First-principles data

Compound  Symmetry  Method  Result
Ca5V3O13  P63/m, hexagonal  r²SCAN  rms vibrational amplitude of calcium along a single axis at T = 298 K 0.101 Å; rms vibrational amplitude of vanadium along a single axis at T = 298 K 0.083 Å; rms vibrational amplitude of oxygen along a single axis at T = 298 K 0.123 Å
cristobalite-type BAsO4  I-4  r²SCAN  rms vibrational amplitude of boron along a single axis at T = 298 K 0.075 Å; rms vibrational amplitude of arsenic along a single axis at T = 298 K 0.067 Å; rms vibrational amplitude of oxygen along a single axis at T = 298 K 0.087 Å
TlSe-type KInS2  -  r²SCAN  rms vibrational amplitude of potassium along a single axis at T = 298 K 0.149 Å; rms vibrational amplitude of indium along a single axis at T = 298 K 0.116 Å; rms vibrational amplitude of sulfur along a single axis at T = 298 K 0.119 Å
Ba4NdMn3O12  R-3m, rhombohedral  r²SCAN+U  rms vibrational amplitude of barium along a single axis at T = 298 K 0.100 Å; rms vibrational amplitude of neodymium along a single axis at T = 298 K 0.074 Å; rms vibrational amplitude of manganese along a single axis at T = 298 K 0.074 Å; rms vibrational amplitude of oxygen along a single axis at T = 298 K 0.114 Å
Y2Ge2O7  P43212, tetragonal  r²SCAN  rms vibrational amplitude of yttrium along a single axis at T = 298 K 0.067 Å; rms vibrational amplitude of germanium along a single axis at T = 298 K 0.065 Å; rms vibrational amplitude of oxygen along a single axis at T = 298 K 0.090 Å
SrBiSbO6  P-31c  r²SCAN  rms vibrational amplitude of strontium along a single axis at T = 298 K 0.091 Å; rms vibrational amplitude of bismuth along a single axis at T = 298 K 0.073 Å; rms vibrational amplitude of antimony along a single axis at T = 298 K 0.072 Å; rms vibrational amplitude of oxygen along a single axis at T = 298 K 0.095 Å
Rb2KHoF6  P21/c, monoclinic  r²SCAN  rms vibrational amplitude of rubidium along a single axis at T = 298 K 0.167 Å; rms vibrational amplitude of potassium along a single axis at T = 298 K 0.132 Å; rms vibrational amplitude of holmium along a single axis at T = 298 K 0.111 Å; rms vibrational amplitude of fluorine along a single axis at T = 298 K 0.187 Å
CoMnTeO6  P42nm, tetragonal  r²SCAN+U  rms vibrational amplitude of cobalt along a single axis at T = 298 K 0.060 Å; rms vibrational amplitude of manganese along a single axis at T = 298 K 0.052 Å; rms vibrational amplitude of tellurium along a single axis at T = 298 K 0.048 Å; rms vibrational amplitude of oxygen along a single axis at T = 298 K 0.072 Å